First-principles data

Calculations on Cl_i defect in amorphous In-Ga-Zn oxide, cation ratio In:Ga:Zn = 2:3:1 (at a site where it rests at charge -1 as a chloride ion, with Cl bonded to In at 2.45 Å, Ga at 2.68 Å, In at 2.89 Å, Fermi level at the conduction band minimum, against ½Cl2) with HISS (remark: a learned potential made the glass; not checked against measurements; one site in one model; includes a lasting rearrangement of the glass) yield a formation energy (charge -1) of -0.60 eV.
With r²SCAN+rVV10//rev-vdW-DF2, we obtain for MoH2 adsorbed on Si-terminated Mo3Si(110) (remark: the same calculation in rev-vdW-DF2 missed its lab check) a formation energy (against Mo(s) and H2(g)) of 0.49 eV.
Calculations on Si(CH3)2(OC(CH3)(CHC(CH3)(O))) adsorbed on Mo(110) with r²SCAN+rVV10//rev-vdW-DF2 (remark: the same calculation in rev-vdW-DF2 missed its lab check) yield a formation energy (against CH4(g), H2O(g), SiH4(g) and H2(g)) of 2.16 eV.
Calculations on interstitial O in amorphous In-Zn oxide (In:Zn = 1:2) (at a site where it rests at charge 0 as a peroxide ion, with O bonded to Zn at 2.00 Å, Zn at 2.07 Å, In at 2.24 Å, and O bonded to In at 2.19 Å, In at 2.51 Å, Fermi level at the conduction band minimum, against ½O2) with hybrid DFT (HSE06) (remark: a learned potential made the glass; not checked against measurements, and a related check on crystals missed; one site in one model) yield a formation energy (charge 0) of 0.60 eV and a formation energy (charge -2) of -0.89 eV.